Simulation summary

When the (103) BaAl$_{2}$Si$_{2}$ surface (space group I4/mmm) is calculated with r2SCAN, the surface energy is 0.61 J/m2.
We ran PBEsol on the (100) HoRuGa$_{3}$ surface (space group Pm$\bar{3}$m) and found that its surface energy is 1.64 J/m2.
When Ag$_{16}$BiIn$_{15}$Se$_{16}$S$_{16}$ (space group C2) is calculated with HSEsol, the volume is 25.6 Å³/atom.
When the (001) surface of Ho3Cu2Ga3 (space group Cmcm) is calculated with RPA, on RPBE's structures, the adsorption energy of CO in the RPA is -2.31 eV.
When CaIrF$_{6}$ (space group R$\bar{3}$) is calculated with HSE06, the theoretical band gap is 2.10 eV.
We ran r2SCAN+rVV10 on Mg$_{4}$Hg$_{11}$MoSe$_{16}$ (space group Fmm2) and found that its density is 6.78 g/cm³, its energy above competing phases is 133 meV/atom, its cohesive energy is 2.48 eV/atom and its states at Fermi level is 0.08 per eV per atom.
We ran PBEsol on CeRu4Sb12 (space group Im-3) and found that its volume is 23.3 Å³/atom.
We ran rev-vdW-DF2 on BiCuO$_{2}$ (space group P2$_{1}$/m) and found that its volume is 16.4 Å³/atom.